Q: What does PBEsol+D3(BJ) give for InAgS (Ima2) (remark: doubtful: it includes the strain energy of another functional's geometry)?
A: The formation energy is -0.07 eV per atom.